Calculated properties

According to PBE0-D3(BJ)/SMD//B3LYP-D4, H₃O⁺-assisted hydrolysis of SiF₃–CH₃ (a cluster mimicking low-k organosilica) at the Si–C bond in water (1 further explicit water, etchant at 1 mol/L, associative path) (remark: this method missed its lab check; a structure keeps a stray imaginary mode; with so few waters the separated reactants lie too high, so the etchant seems too reactive) has a relative free energy of the product complex (PC) at 25 °C, with the sum of the isolated reactants set to zero of -0.9 kJ mol⁻¹.

At the DLPNO-CCSD(T)/CBS//B3LYP-D4 plus ωB97M-V/SMD solvation level, the aqueous cleavage of the B-O bond of [B(OH)2F-OSiH3]⁻ (a cluster model of borosilicate glass) by OH⁻ (3 further explicit waters, etchant at 1 mol/L, dissociative path) (remark: this method missed its lab check; the change with temperature is unreliable; continuum solvation is poor at so high a charge) shows a log10 of the Eyring rate constant per bond (s⁻¹) at 80 °C and 1 M etchant of -1.2.

According to HSE06, Cu incorporated on the In sublattice in bixbyite In₂O₃ (charge +1, spin 3/2, on the In site with 6 O at a mean 2.18 Å, about C1 symmetry, nucleus: Cu with 6 O at 1.99 to 2.08 Å, part of the defect and with the most spin) (remark: transition-metal guests' couplings missed their lab check; the ground state is unsure; the orbital term is left out, and may be large) has a ⁶³Cu anisotropic hyperfine constant b (A∥ = a + 2b) of -14.9 MHz.

At the optB88-vdW//rev-vdW-DF2 level, the reaction Ru(EtCp)* + H* → Ru* + EtCpH* on Al-terminated RuAl(100) (EtCpH: 1-ethylcyclopentadiene) (remark: this method puts whole depositions too far uphill) shows a reaction energy E_rxn, non-interacting separate adsorbates of 1.49 eV.

At the ωB97M-V//ωB97X-D3(BJ) level, the removal of one oxygen atom from an isolated SiOCl molecule to leave SiCl (remark: not checked against measurements) shows a BDE at 0 K of 5.55 eV.

At the PBEsol level, Mo on the Si site at the (011) twin boundary in C54 TiSi₂ (1 solute atom per 1.13 nm², axes chosen with a < b < c) (remark: not checked against measurements; the fracture surfaces are metastable) shows a change in Griffith work of interfacial separation per solute atom (Rice-Wang, negative if embrittling), solute at the energetically preferred site on either fracture surface of -0.55 eV.

According to r2SCAN+rVV10, BF3 adsorbed on fluorinated α-Al2O3(0001), with 15.3 bridging F per nm² (coverage 0.73 per nm², intact) has an E_def(surface) of 0.00 eV, a deformation energy of the adsorbate of 0.00 eV, an interaction term of the adsorption energy, with adsorbate and surface in their deformed geometries of -0.26 eV, an E_ads,nl (nonlocal dispersion part of the adsorption energy) of -0.15 eV, a ΔZPVE upon adsorption of 0.02 eV and a maximum adsorbate vibrational wavenumber (harmonic approximation) of 1453 1/cm.

According to optB88-vdW on rev-vdW-DF2 geometries, an ordered monolayer of the alkyne C12H5F17 (R-C≡CH → RCC* + ½ H2, R = 1H,1H,2H,2H-perfluorodecyl) on bare (110)-oriented tungsten surface (molecules packed at 3.54 per nm², 1 to a cell) (remark: this kind of calculation missed its lab check; such changes were mostly too negative; noisy by about 0.05 eV) has a change in work function after coating (Δφ) of 0.62 eV.

At the PBEsol level, the band of the Si-Si stretch of SiH3 bonded to Si (mixed with the Ge-Si stretch of SiH2 bonded to Ge and Si; one mode per cell) at the reacting site after the step Si2H6(g) → Si2H5* + H* (at two bonded surface atoms (bare Ge and bare Ge)) on otherwise H-passivated (110) surface of Si (A_cell = 1.3 nm²) (remark: not checked against measurements; the product may have lower forms) shows an infrared intensity I⊥ (per cell, field perpendicular to the surface plane) of 2.2 km/mol.

According to r2SCAN+rVV10, the band of the in-plane vibration of H bonded to three Ru (4 modes per cell) at the reacting site after the step H2 → H* + H* (H2 dissociates at a bond to H) on Ru(0001) with no preadsorbed species (A_cell = 1.0 nm²) (remark: such values missed their lab check in r2SCAN+rVV10; the product may have lower forms) has a lower end of the band's harmonic frequency range of 796 1/cm and a highest harmonic normal-mode frequency within the band of 821 1/cm.

At the a collision-limit estimate on r2SCAN-D4//PBE0-D3(BJ) level, the gas-phase reaction Ti(GeH3)Cl3 → TiCl3 + GeH3 (remark: not checked against measurements) shows an upper bound on log10(k∞/s⁻¹) at 200 °C of -0.6, an upper bound on log10(k∞/s⁻¹) at 300 °C of 2.6 and an upper bound on log10(k∞/s⁻¹) at 400 °C of 4.9.

According to RPBE//rev-vdW-DF2, the transfer of one N(CH₃)₂ group from adsorbed Al(N(CH₃)₂)2(acac) to the Al/Co-terminated CoAl(110) surface to leave adsorbed Al(N(CH₃)₂)(acac) (acac: acetylacetonate) (remark: the program warned about an electronic state; the reactant is unbound in this method, so this means little) has an activation energy from the adsorbed reactant of 0.94 eV.

At the r2SCAN level, a Si dangling bond (backed by two Si and one Ge, a centre of the Pb family) near the interface of SiO2 on Si0.75Ge0.25(001) strained to Si (0.9 Å into the Si0.75Ge0.25 from interface 1, total charge 0, reaction: Si• + HF → Si-F + H) (remark: one path at one site in one model; the released atom ends up bonded, not free; not checked against measurements) shows an energy change from the isolated neutral dangling bond and gaseous HF to the initial state of -0.36 eV, a ΔETS vs. DB⁰ + HF(g) of 1.08 eV and a ΔE(∞), reactants and products each at infinite separation of 0.25 eV.

At the optB88-vdW//rev-vdW-DF2 level, the reaction MoCp2* + O* → Mo(cyclo[CCHCHCHCH])(Cp)* + OH* on Mo(321) (remark: this method puts whole depositions too far uphill) shows a reaction energy E_rxn, non-interacting separate adsorbates of 0.05 eV.

At the ωB97X-D3(BJ) level, the transition state of the gas-phase protolysis ScCp3 + HI → ScCp2I + CpH (on the singlet potential energy surface) shows an absolute value of the imaginary frequency of 78 1/cm and a Hirshfeld partial charge summed over the first reactant's atoms of -0.09 e.

At the ωB97M-V//r2SCAN+rVV10 level, H2 adsorbed on chlorinated monoclinic HfO2(-111), with 2.3 terminal Cl and 6.9 bridging Cl per nm² (coverage 0.76 per nm², intact) (remark: not checked against measurements) shows a ΔE_ads (negative means binding) of -0.08 eV.

At the PBEsol (partly with r2SCAN force constants) + T-matrix and Boltzmann transport level, P incorporated on the O sublattice in rock-salt MgO (charge state q = 0, spin S = 1/2, defect density 1×10²⁰ cm⁻³) (remark: the same calculation in r2SCAN missed its lab check; leaves out scattering by the defect's spin or reorientation; the change in the bonds probably reaches beyond the atoms calculated; sensitive to a small gap between the defect's levels) shows an average phonon-defect scattering rate at 2 THz of 3.9 ns⁻¹, an average phonon-defect scattering rate at 3 THz of 32 ns⁻¹, an average phonon-defect scattering rate at 4 THz of 160 ns⁻¹, an average phonon-defect scattering rate at 6 THz of 320 ns⁻¹, an average phonon-defect scattering rate at 8 THz of 200 ns⁻¹ and an average phonon-defect scattering rate at 12 THz of 250 ns⁻¹.

According to r2SCAN ΔSCF on r2SCAN+rVV10 geometries, a surface Si atom (bonded to 3 N, and to O of the adsorbate; 0.1 Å below the adsorbate-free surface's top heavy atom) beside reacted atomic O (turned into OH (with H from the slab, on Si)) on β-Si3N4(0001) with 6.0 Si-H and 6.0 NH per nm² (coverage 0.67 per nm²) (remark: its lab check passed, but had no case like this; other products may be lower) has a Si 2p3/2 core ionization energy (relative to the vacuum level of the surface with no adsorbate, calibrated using one experimental peak) of 105.84 eV, a binding energy offset of the silicon 2p3/2 photoemission peak from the substrate's own peak of 0.22 eV, an initial-state Si 2p3/2 chemical shift referenced to the substrate signal of -0.14 eV and a core-hole screening contribution to the Si 2p3/2 BE shift relative to the substrate signal of 0.36 eV.

At the DD-PBE0 on HSE06 geometries level, a C-site vacancy neighboring H in an interstitial position in 4H-SiC (4H polytype, charge 0, spin 1/2, on the quasi-cubic site of C, about Cs symmetry, nucleus: C with 4 Si at 1.88 to 1.91 Å, 4.82 Å from the atom with the most spin) shows an isotropic HFCC for ¹³C of 25.5 MHz, a ¹³C anisotropic hyperfine parameter b (A∥ = a + 2b) of 3.51 MHz and a Voronoi atomic spin population ρ of 0.041 electrons.

According to HSE06, ZnO (wurtzite) (stress-free, single domain) has an elastic tensor component C11 of 213 GPa, an elastic tensor component C12 of 121 GPa, an elastic tensor component C13 of 105 GPa, an elastic tensor component C33 of 219 GPa and an elastic tensor component C44 of 43 GPa.

According to PBEsol, Hf₀.₅Zr₀.₅O₂:Ti (Pca2₁, Ti on 6.25% of cation sites) (film constrained in plane to the (001) net of the polar phase, biaxially strained by +2%, own lowest-energy orientation, alloy modeled by one Hf₁₅Zr₁₅Ti₂O₆₄ SQS) (remark: not checked against measurements) has a relative energy (polar Pca2_1 film = 0) of -11.2 meV per formula unit.

According to LAK on r2SCAN geometries, a Zn atom (bonded to 4 O; 2.72 Å from the defect) at an O vacancy holding one H (charge -1; as H on metal; the missing O was bonded to 1 In, 1 Ga and 2 Zn; nearest metals Ga at 1.2 Å, Ga at 1.7 Å, Ga at 2.8 Å, Zn at 3.0 Å and In at 3.3 Å) in amorphous InGaZnO₄ quenched at 3 K/ps (remark: such values missed their lab check; a learned potential made the glass; it may ionize in a larger cell; metals trap two of the electrons, and in HSE06 such forms are almost never as stable as charge +1; the sign means little, as η is near 1) has a ⁶⁷Zn NMR quadrupolar coupling parameter C_Q of 19.8 MHz.

According to LAK ΔSCF on r2SCAN geometries, an In atom (neighbours O at 2.12, 2.15, 2.17, 2.17, 2.32 and 2.32 Å; nearest metal In at 2.95 Å) in amorphous In-Ga-Zn-O (In:Ga:Zn = 5:1:6) (no defects, quench #3) (remark: not checked against measurements; a learned potential made the glass) has an In 3d core-level shift (CLS) from the mean In binding energy in the pristine film of 0.06 eV.

According to a collision-limit estimate on r2SCAN-D4//PBE0-D3(BJ), the gas-phase reaction Ta(nBu)Cl4 → TaCl4 + nBu (remark: not checked against measurements) has an upper bound on log10(k∞/s⁻¹) at 200 °C of -2.3, an upper bound on log10(k∞/s⁻¹) at 300 °C of 1.7 and an upper bound on log10(k∞/s⁻¹) at 400 °C of 4.5.